Simulation summary

We ran DFT (PBE) on orthorhombic ZrMn (space group Cmmm) (lattice fixed to that of NbMn) and found that its magnetization M is 0.00 μB per atom. We ran optB88-vdW on trigonal TiCrC (space group P3m1) and found that its magnetization M is 0.12 μB per atom.